r²SCAN+rVV10 gives Ba₅P₂OS (space group #36) a distance between the nearest barium and oxygen atoms of 2.47 angstrom, a distance between the nearest barium and sulfur atoms of 3.03 angstrom and a distance between the nearest barium and phosphorus atoms of 3.28 angstrom. r2SCAN gives Hf(P₂S₆)₂ (space group #88) (at 300 K) a 50% thermal conductivity accumulation frequency at 100 nm grain size of 43 cm-1 and a 90% thermal conductivity accumulation frequency at 100 nm grain size of 176 cm-1. r2SCAN predicts that antiperovskite SrPt₃P (remark: In frozen waves, with the same functional and other k-points, the mode nearest to the one at 10 cm⁻¹ lies at 11i, so that frequency is doubtful) has a percentage change in lattice constant a for a volume change of 1% of 0.40 and a Δc/c (%) per 1% ΔV/V of 0.20. r2SCAN predicts that Ba2Pd(AsO4)2 (space group C2/m) (at 300 K) has a cutoff frequency for 50% of the phonon heat transport of 43 cm-1 and a cutoff frequency for 90% of the phonon heat transport of 204 cm-1. HSE06+SOC predicts that electrons in ZnBeS2 (space group Pna21) has a thermoelectric power (TEP) at 900 K with doping of 1e+18 per cubic centimetre of -736 μV/K, a thermoelectric power (TEP) at 900 K with doping of 1e+19 per cubic centimetre of -538 μV/K, a thermoelectric power (TEP) at 900 K with doping of 1e+20 per cubic centimetre of -342 μV/K and a thermoelectric power (TEP) at 900 K with doping of 1e+21 per cubic centimetre of -160 μV/K. r2SCAN predicts that CaSc3(BO3)4 (space group R32) (remark: may be too low, without LO-TO splitting) has a maximum phonon wavenumber of 1281 cm-1. r²SCAN+rVV10 gives Nb₂S₉ (space group #2) an average self-force constant of Nb of 395 N/m and an average self-force constant of S of 169 N/m. HSE06+SOC gives p-type transport in CaThBr₆ (space group #51) a thermoelectric power (TEP) at 300 K with doping of 1e+18 per cubic centimetre of 521 μV/K, a thermoelectric power (TEP) at 300 K with doping of 1e+19 per cubic centimetre of 325 μV/K, a thermoelectric power (TEP) at 300 K with doping of 1e+20 per cubic centimetre of 146 μV/K and a thermoelectric power (TEP) at 300 K with doping of 1e+21 per cubic centimetre of 33 μV/K. HSE06+SOC gives electrons in the conduction band of GdFeO3-type BiRhO₃ a thermoelectric power (TEP) at 900 K with doping of 1e+18 per cubic centimetre of -760 μV/K, a thermoelectric power (TEP) at 900 K with doping of 1e+19 per cubic centimetre of -563 μV/K, a thermoelectric power (TEP) at 900 K with doping of 1e+20 per cubic centimetre of -366 μV/K and a thermoelectric power (TEP) at 900 K with doping of 1e+21 per cubic centimetre of -186 μV/K. r²SCAN+rVV10 predicts that spinel Ho₂CdS₄ (at 600 K) has a 50% thermal conductivity accumulation frequency at 100 nm grain size of 41 cm-1 and a 90% thermal conductivity accumulation frequency at 100 nm grain size of 115 cm-1. r2SCAN gives LaRhBN (space group #129) a temperature coefficient of resistivity at 300 K of 0.43 % per K, an electrical resistivity at 77 K of 2.0 uOhm cm, a 300 K resistivity of a 8 nm line along the most conductive of the three axes of 45 uOhm cm, a current-weighted carrier mean free path ℓ (300 K) of 13 nm, a Drude lifetime τ_D at T = 300 K of 18 fs and an electronic thermal conductivity from the Wiedemann–Franz law at 300 K of 41 W m⁻¹ K⁻¹. r²SCAN and HSE06 gives SrPdIrO₆ (space group #163) a high-frequency dielectric constant of 6.76, an ε_ion of 6.93, a real part of the refractive index of 2.60, a double refraction of 0.952, an optical reflectivity at photon energies below E_g of 0.198 and a high-frequency polarizability α_∞ of 19.7 Å³ per formula unit.